Calculated properties

Q: What does DFT (r2SCAN) give for Sc_Yb in inverse perovskite PbYb3O (16.7% Sc doping) (remark: doubtful)?
A: The average distance from the impurity site to the 2 nearest atoms is 2.193 Å and the relative change in volume per atom is -4.064 %.

Task: estimate the DFT (r2SCAN) result for B substituting for O (site 2 of 2) in Ba2Ir3O9 [I23] (1 in 18).
Answer: average distance from the impurity site to the 2 nearest atoms 1.863 Å and relative change in volume per atom 1.495 %

Task: estimate the r²SCAN+D3(BJ) result for Co_S (site 2 of 2) in trigonal elemental sulfur (S) [P32, #145] (substituted fraction x = 1/27).
Answer: average distance from the impurity site to the 2 nearest atoms 2.212 Å and relative change in volume per atom -1.454 %

Q: What does HSE06+D3 give for Se_O in cinnabar-type mercury monoxide (substituted fraction x = 1/12)?
A: The average distance from the impurity site to the 2 nearest atoms is 2.418 Å and the relative change in volume per atom is 8.228 %.

Task: estimate the DFT (r2SCAN) result for O_F in cubic silver(III) fluoride (AgF3) [Im-3, #204] (substituted fraction x = 1/24).
Answer: average distance from the impurity site to the 2 nearest atoms 1.968 Å and relative change in volume per atom -5.091 %

Q: What does r²SCAN+D3(BJ) give for I_S (site 1 of 4) in triclinic AsTeS2 [P1, #1] (25% I doping)?
A: The average distance from the impurity site to the 2 nearest atoms is 3.015 Å and the relative change in volume per atom is -0.507 %.

Q: What does DFT (PBEsol) give for P_O in cubic barium zirconium oxide [Pm-3m, #221] (8.33% P doping)?
A: The average distance from the impurity site to the 2 nearest atoms is 2.502 Å and the relative change in volume per atom is 8.076 %.

Q: What does DFT (r2SCAN) give for Bi_Sn in cubic Sn6SiO8 [F-43m, #216] (16.7% Bi doping)?
A: The average distance from the impurity site to the 2 nearest atoms is 2.186 Å and the relative change in volume per atom is -1.967 %.

Q: What does DFT (r2SCAN) give for Be substituting for Te in Te [P3121] (11.1% Be)?
A: The average distance from the impurity site to the 2 nearest atoms is 2.411 Å and the relative change in volume per atom is -6.804 %.

Task: estimate the r²SCAN+D3(BJ) result for I_S (site 1 of 4) in triclinic selenium disulphide (SeS2) [P1, #1] (6.25% I doping).
Answer: average distance from the impurity site to the 2 nearest atoms 3.080 Å and relative change in volume per atom 3.997 %

Q: What does hybrid DFT (HSE06) give for a boron dopant on a copper site in SrCu2O2 [No. 141] (1 in 12)?
A: The average distance from the impurity site to the 2 nearest atoms is 1.381 Å and the relative change in volume per atom is 0.687 %.

Q: What does DFT (r2SCAN) give for P_O (site 4 of 6) in monoclinic aluminum orthoniobate (AlNbO4) [P2, #3] (substituted fraction x = 1/24)?
A: The average distance from the impurity site to the 2 nearest atoms is 2.388 Å and the relative change in volume per atom is 9.248 %.

Task: estimate the r²SCAN+D3(BJ) result for Br_O (site 1 of 3) in monoclinic sulfur(VI) oxide (SO3) [P21/c, #14] (substituted fraction x = 1/24).
Answer: average distance from the impurity site to the 2 nearest atoms 2.556 Å and relative change in volume per atom 17.65 %

Q: What does DFT (r2SCAN) give for S_F (site 2 of 3) in orthorhombic Ba2F5 [Ibam, #72] (substituted fraction x = 1/20)?
A: The average distance from the impurity site to the 2 nearest atoms is 1.677 Å and the relative change in volume per atom is 16.80 %.

Task: estimate the hybrid DFT (HSE06) result for Ge_O (5-fold site) in yttrium monoaluminate perovskite (substituted fraction x = 1/24) (remark: doubtful: a label or description may not fit the structure that was computed).
Answer: average distance from the impurity site to the 2 nearest atoms 2.177 Å

Q: What does DFT (r2SCAN) give for Cl_F in cubic potassium trifluorocuprate(II) (8.33% Cl doping)?
A: The average distance from the impurity site to the 2 nearest atoms is 2.219 Å and the relative change in volume per atom is 5.944 %.

Q: What does DFT (r2SCAN) give for Cl_O in cubic perovskite NbBaO3 [Pm-3m, #221] (substituted fraction x = 1/24)?
A: The average distance from the impurity site to the 2 nearest atoms is 2.330 Å and the relative change in volume per atom is 3.039 %.

Task: estimate the hybrid DFT (HSE06) result for S_O in cubic double perovskite strontium gallium tantalate (substituted fraction x = 1/18) (remark: doubtful: the cell's symmetry or starting geometry may have kept it from a lower structure).
Answer: average distance from the impurity site to the 2 nearest atoms 2.383 Å and relative change in volume per atom 6.887 %

Task: estimate the DFT (r2SCAN) result for Ga_B in cubic Ca4LiB3N6 [Im-3m, #229] (substituted fraction x = 1/6).
Answer: average distance from the impurity site to the 2 nearest atoms 1.697 Å and relative change in volume per atom 4.375 %

Q: What does DFT (r2SCAN) give for Cd substituting for Au in K4AuCuAs2 [C2/m] (1 in 4) (remark: doubtful: the k-mesh, or the interpolation on it, may be too coarse)?
A: The average distance from the impurity site to the 2 nearest atoms is 2.565 Å.

Q: What does DFT (r2SCAN) give for Al_Cu in delafossite CuLaO2 [R-3m, #166] (substituted fraction x = 1/8)?
A: The average distance from the impurity site to the 2 nearest atoms is 1.739 Å and the relative change in volume per atom is -0.957 %.

Task: estimate the hybrid DFT (HSE06) result for Br_O (site 3 of 5) in y-YPS (substituted fraction x = 1/28) (remark: doubtful: a label or description may not fit the structure that was computed).
Answer: average distance from the impurity site to the 2 nearest atoms 2.500 Å